DFT results

| Formula | Symmetry | Functional | Remark | Relative energy vs. P4mm ordering [meV/atom] |
|---|---|---|---|---|
| tetragonal Pb2SnHgTe4 | P4/mmm | MACE-MPA-0 (machine-learned potential) | - | -1.212 |
| tetragonal Pb3SnO4 | I4mm | HSE03 | doubtful: it includes the strain energy of another functional's geometry | -18.12 |
| orthorhombic Re3Mn3In2C2 | Pmmm | DFT-r2SCAN | not the ground state; doubtful | -26.07 |
| CsLuScCAs | P42mc | B3LYP | doubtful: it includes the strain energy of another functional's geometry | 0.496 |